Simulation summary

r2SCAN-D4//ωB97X-D3(BJ) gives the gas-phase reaction SiCl(CH3)3 + Si(OSiH3)3 → Si(CH3)3 + SiCl(OSiH3)3 (second reactant: a molecular model of an E′ centre, which is a threefold Si with an unpaired electron; surface modeled: silica) (remark: not checked against measurements) an activation enthalpy at 298 K (from separated reactants, doublet path) of 51.4 kJ/mol.
r2SCAN-D4//PBE0-D3(BJ) predicts that the gas-phase reaction GeH3Cl → GeH2 + HCl (remark: not checked against measurements; the saddle lies below the separated products) has an activation enthalpy at 298 K (one step) of 207.5 kJ/mol.
ωB97M(2)//PBE0-D3(BJ) gives the gas-phase reaction YCp3 + H2O → YCp2(OH) + CpH (remark: not checked against measurements; the saddle lies below the separated products; the barrier from the reactants' complex may be much higher) an activation enthalpy at 298 K (one step, from separated reactants) of 18.4 kJ/mol.
r2SCAN-D4//ωB97X-D3(BJ) gives the gas-phase reaction Ti(N(CH3)2)4 + C6H5OH → Ti(OC6H5)(N(CH3)2)3 + HN(CH3)2 (second reactant: a molecular model of a phenolic hydroxyl; surface modeled: an oxidised carbon mask, or a resist) (remark: not checked against measurements) an activation enthalpy at 298 K (from separated reactants, singlet path) of -29.8 kJ/mol.
ωB97M-V//PBE0-D3(BJ) predicts that the gas-phase reaction Al(NMe2)3 + NH3 → Al(NH2)(NMe2)2 + HNMe2 (remark: not checked against measurements; the saddle lies below the separated products; the reactants first form a complex; the barrier from the reactants' complex may be much higher) has an activation enthalpy at 298 K (one step, from separated reactants) of -24.2 kJ/mol, a Gibbs energy of activation at 298 K and 1 bar (one step, from separated reactants) of 18 kJ/mol, a Gibbs energy of activation at 500 K and 1 bar (one step, from separated reactants) of 47 kJ/mol and a Gibbs energy of activation at 700 K and 1 bar (one step, from separated reactants) of 76 kJ/mol.
r2SCAN-D4//PBE0-D3(BJ) gives the gas-phase reaction Al(CH3O)Cl2 → AlHCl2 + HCHO (remark: the same calculation in ωB97M-V missed its lab check on main-group barriers; the saddle lies below the separated products) an activation enthalpy at 298 K (one step) of 173.8 kJ/mol.
CCSD(T)//PBE0-D3(BJ) gives the gas-phase reaction HfCl3(NEt2) → HfCl3(NHEt) + C2H4 (remark: not checked against measurements) an activation enthalpy at 298 K (one step) of 326.3 kJ/mol.
ωB97M-V//ωB97X-D3(BJ) predicts that the addition MoO$_2$I$_2$(g) + SiH$_4$(g) → MoO(SiH$_3$)(OH)I$_2$(g) (remark: not checked against measurements) has an activation enthalpy at 298 K (from separated reactants, singlet path) of 172.6 kJ/mol.
r2SCAN-D4//PBE0-D3(BJ) gives the gas-phase reaction Zr(NMe2)3(NEt2) → ZrH(NMe2)3 + EtN=CHMe (remark: not checked against measurements; the saddle lies below the separated products) an activation enthalpy at 298 K (one step) of 151.2 kJ/mol.
CCSD(T)//PBE0-D3(BJ) gives the gas-phase reaction SiI4 + H2S → SiI3(SH) + HI (remark: not checked against measurements; the barrier from the reactants' complex may be much higher) an activation enthalpy at 298 K (one step, from separated reactants) of 140.3 kJ/mol.
r2SCAN-D4//ωB97X-D3(BJ) predicts that the gas-phase reaction Si(CH3)2(N(CH3)2)2 + cyclo[OSiH2OSiH2OSiH2] → Si(CH3)2(N(CH3)2)(OSiH2OSiH2OSiH2N(CH3)2) (second reactant: a molecular model of a siloxane ring of three Si; surface modeled: silica) (remark: not checked against measurements) has an activation enthalpy at 298 K (from separated reactants, singlet path) of 53.9 kJ/mol.
ωB97M-V//PBE0-D3(BJ) gives the gas-phase reaction CH3NHCH2CH2N(CH3)CH3 → CH3N(CH3)CH2CH2NCH2 + H2 (remark: this method missed its lab check on main-group barriers) an activation enthalpy at 298 K (one step) of 292.0 kJ/mol.
r2SCAN-D4//PBE0-D3(BJ) predicts that the gas-phase reaction GaMe2(OiPr) + H2O → GaMe(OH)(OiPr) + CH4 (remark: not checked against measurements; the barrier from the reactants' complex may be much higher) has an activation enthalpy at 298 K (one step, from separated reactants) of 43.3 kJ/mol.
RPBE//PBE0-D3(BJ) gives the gas-phase reaction Al(N(CH3)2)2(EtCp) → AlH(N(CH3)2)(EtCp) + CH3NCH2 (remark: the same calculation in ωB97M-V missed its lab check on main-group barriers) an activation enthalpy at 298 K (one step) of 139.8 kJ/mol.
PW6B95-D3(BJ)//ωB97X-D3(BJ) gives the gas-phase protolysis HfF4 + HI → HfF3I + HF (remark: the same calculation in ωB97M-V missed its lab check on activation energies; the saddle lies below the separated products) an activation enthalpy at 298 K (from separated reactants, singlet path) of 28.9 kJ/mol.
r2SCAN+rVV10//ωB97M-V gives the gas-phase reaction Si3H8 → Si2H6 + SiH2 (remark: the same calculation in ωB97M-V missed its lab check on main-group barriers; the saddle lies below the separated products) an activation enthalpy at 298 K (one step) of 163.9 kJ/mol.